Calculated properties

Task: estimate the rev-vdW-DF2 result for CoPdNi<sub>2</sub>Si<sub>4</sub> in Pm, no. 6 (+1.5% biaxial strain in the (001) plane).
Answer: average DOS within approximately ±0.2 eV of the Fermi level 0.271 states/eV per atom

Task: estimate the LDA (VWN) result for Fe<sub>5</sub>Si in P4/mmm, no. 123.
Answer: average DOS within approximately ±0.2 eV of the Fermi level 1.028 states/eV per atom, near-E<sub>F</sub> spin polarization -15.64 % and maximum site-projected spin moment 2.470 μ_B

Task: estimate the HLE17 result for HfNb<sub>2</sub>P in Cmcm, no. 63 (+4.5% biaxial strain in the (001) plane).
Answer: average DOS within approximately ±0.2 eV of the Fermi level 0.493 states/eV per atom

Task: estimate the WC result for Zr<sub>4</sub>WMn<sub>5</sub> in P4/mmm, no. 123.
Answer: average DOS within approximately ±0.2 eV of the Fermi level 0.878 states/eV per atom, near-E<sub>F</sub> spin polarization -37.47 % and maximum site-projected spin moment 0.891 μ_B